DFT results

Within r2SCAN+rVV10, tetragonal CoNi4Pd4 (space group I4/mmm) is found to have a magnetic moment of 0.7 μB/atom. Within HISS, the (110) surface of Fe3Pt2Ni (space group P4/mmm) (11.2 Å film) is found to have a magnetic moment of 1.9 μB/atom. The (100) surface of Sr2CuCrO3S (space group P4/nmm) (5.8 Å film) was studied in PBEsol, where its magnetic moment equals 0.4 μB/atom. Co2Pd2Ni5 (space group C2/m) was studied in PBEsol+SOC, where its magnetic moment equals 0.8 μB/atom. Within PBEsol+SOC, an orthorhombic AsCoV(0 0 1) slab (space group Pnma) (10.3 Å slab) is found to have a magnetic moment of 0.1 μB/atom. a rhombohedral Al3Fe8(10-11) slab (space group R-3m) (3.4 Å slab) was studied in PBEsol+SOC, where its magnetic moment equals 1.8 μB/atom. tetragonal Al3FeMnPt (space group I4/mmm) was studied in PBEsol, where its magnetic moment equals 0.3 μB/atom. Within HSE06, tetragonal CoHfSi2Zr (space group I-4m2) is found to have a magnetic moment of 0.3 μB/atom. Within BEEF-vdW, MnIn (space group P4/mmm) is found to have a magnetic moment of 1.7 μB/atom. Within LDA, cubic Al4CoPt3 (space group Im-3m) is found to have a magnetic moment of 0.1 μB/atom. orthorhombic Co2Cu7Pt3 (space group Cmmm) was studied in HSE06, where its magnetic moment equals 0.5 μB/atom. Within PBEsol, the (10-10) surface of GdPdTl (space group P-62m) (20.0 Å film) is found to have a magnetic moment of 2.4 μB/atom. Within HSEsol, a tetragonal GdRbTe4(1 0 0) slab (space group P4/nbm) (10.1 Å slab) is found to have a magnetic moment of 1.2 μB/atom. Within PBEsol, tetragonal FeMnNi3Pd3 (space group P4mm) is found to have a magnetic moment of 1.2 μB/atom. Within HISS, orthorhombic Fe4Pd2Pt3 (space group Fmm2) (remark: doubtful: the cells may differ in a second way, such as a distortion that only some of them made, so their differences needn't come from the stated change) is found to have a magnetic moment of 1.6 μB/atom. Within HISS, orthorhombic Cd2Ge4MnRe5 (space group Cmmm) (remark: not the ground state) is found to have a magnetic moment of 0.3 μB/atom. a hexagonal CrRh2(10-10) slab (space group P63/mmc) (9.2 Å slab) was studied in PBEsol (remark: doubtful), where its magnetic moment equals 0.1 μB/atom. The (110) surface of MnGa2O4 (space group C2/m) (14.3 Å film) was studied in PBEsol (remark: not the ground state), where its magnetic moment equals 0.7 μB/atom. a ThCr2Si2-type GdIr2Si2(1 0 0) slab (6.1 Å slab) was studied in PBEsol (remark: not the ground state), where its magnetic moment equals 1.4 μB/atom. Within rMS-RPBEl, CoIn2Te4 (space group C2) is found to have a magnetic moment of 0.4 μB/atom. a rhombohedral Cu2Ni3Ru2(11-20) slab (space group R-3m) (3.9 Å slab) was studied in PBEsol, where its magnetic moment equals 0.2 μB/atom. Within PBEsol, a cubic Al2FeMn(1 1 0) slab (space group Fm-3m) (4.1 Å slab) is found to have a magnetic moment of 1.1 μB/atom. Within r²SCAN, a tetragonal CeSbSc(0 0 1) slab (space group I4/mmm) (8.1 Å slab) is found to have a magnetic moment of 1.0 μB/atom. Within PBEsol, a Heusler AlTiZr2(1 1 0) slab (7.2 Å slab) is found to have a magnetic moment of 0.4 μB/atom.